According to DFT-r2SCAN, Vac_Zn^{×} in Zn4TiZr (F-43m) (pure-element reservoirs, 24-atom supercell) has a defect formation energy of 1.82 eV.
According to DFT-r2SCAN, In_Pd^{×} (site 2 of 5) in InPd14Sb (P4/mmm) (pure-element reservoirs, 32-atom supercell) has a defect formation energy of -1.77 eV.
At the DFT-PBEsol level, H_i^{×} in GaMnLa3S7 (P63) (pure-element reservoirs, 24-atom supercell) (remark: not the ground state) shows a defect formation energy of 1.06 eV.
According to DFT-PBEsol, Vac_P^{×} in InB4N4P (R3m) (pure-element reservoirs, 40-atom supercell) has a defect formation energy of 2.26 eV.
According to r²SCAN+SOC, Vac_In^{×} (12-fold site) in In3Ir (Cmcm) (24-atom simulation cell, In-rich chemical potentials) has a defect formation energy of 1.25 eV.
At the MACE-MPA-0 (machine-learned potential) level, Vac_Cu^{×} in Cu2AgCl4 (P-42m) (pure-element reservoirs, 28-atom supercell) shows a defect formation energy of 1.21 eV.
According to mBEEF, a neutral Al vacancy (site 2 of 2) in W2Al5 (P4/mbm) (42-atom cell, W-rich) (remark: doubtful: it includes the strain energy of another functional's geometry) has a defect formation energy of 1.90 eV.
According to DFT-PBEsol, Vac_Pd^{×} in PdRb2F3Br (Amm2) (pure-element reservoirs, 28-atom supercell) has a defect formation energy of 2.56 eV.
According to DFT-r2SCAN, Vac_N^{×} (site 1 of 2) in AlZr4N3 (P63/mmc) (pure-element reservoirs, 48-atom supercell) has a defect formation energy of 3.75 eV.
According to PBEsol+D3(BJ), Vac_S^{×} (site 2 of 3) in HgCdSTe (P3m1) (pure-element reservoirs, 36-atom supercell) (remark: doubtful: it includes the strain energy of another functional's geometry) has a defect formation energy of 2.81 eV.
At the DFT (LDA) level, S_Sn^{×} in SnTiS2Se2 (P-3m1) (pure-element reservoirs, 54-atom supercell) (remark: doubtful: it includes the strain energy of another functional's geometry) shows a defect formation energy of 1.46 eV.
At the DFT (LDA) level, Vac_Pb^{×} in HfPbO3 (R3m) (pure-element reservoirs, 35-atom supercell) (remark: doubtful: it includes the strain energy of another functional's geometry) shows a defect formation energy of 5.08 eV.
According to DFT-HSE06, Vac_Ca^{×} in Sn4PtRh3Ca2 (P-4m2) (pure-element reservoirs, 30-atom supercell) (remark: doubtful: it includes the strain energy of another functional's geometry) has a defect formation energy of 3.16 eV.
According to DFT-r2SCAN, Vac_Al^{×} (site 7 of 7) in Al7As2Sb5 (Cm) (pure-element reservoirs, 42-atom supercell) has a defect formation energy of 2.92 eV.
At the rVV10 level, Vac_N^{×} in C3N (Cmmm) (32-atom simulation cell, C-rich chemical potentials) (remark: doubtful: the cell isn't fully relaxed) shows a defect formation energy of 4.90 eV.
At the r²SCAN+rVV10 level, Br_Ge^{×} in Cs2GeBr6 (Fm-3m) (pure-element reservoirs, 36-atom supercell) shows a defect formation energy of 4.21 eV.
According to DFT-r2SCAN, O_i^{×} in BeH2 (I-42d) (pure-element reservoirs, 48-atom supercell) has a defect formation energy of -4.07 eV.
According to DFT-r2SCAN, Vac_As^{×} (5-fold site) in NpAs2 (P4/nmm) (24-atom simulation cell, Np-rich chemical potentials) has a defect formation energy of 0.39 eV.
According to DFT-r2SCAN, Mg_Ni^{×} in MgCu4Sn-type Ni4LaMg (pure-element reservoirs, 24-atom supercell) has a defect formation energy of 0.57 eV.
At the SevenNet-l3i5 (machine-learned potential) level, Vac_Zr^{×} in Ta2ZrC3 (I4/mmm) (pure-element reservoirs, 30-atom supercell) shows a defect formation energy of 5.78 eV.
At the PET-OMat-S (machine-learned potential) level, a neutral Al vacancy (11-fold site) in NbCoAl5 (P4/mmm) (28-atom cell, from the pure elements) shows a defect formation energy of 1.66 eV.
At the DFT-r2SCAN level, Lu_Fe^{×} (12-fold site) in Fe4LuB (P6/mmm) (pure-element reservoirs, 36-atom supercell) shows a defect formation energy of 2.67 eV.
At the DFT-PBEsol level, a neutral Sn interstitial in Sn3Ge3Si10 (Cm) (32-atom cell, from the pure elements) shows a defect formation energy of 2.30 eV.
According to DFT-HSE06, a neutral W vacancy in WMoAl2 (P4mm) (32-atom cell, from the pure elements) (remark: doubtful: it includes the strain energy of another functional's geometry) has a defect formation energy of 2.91 eV.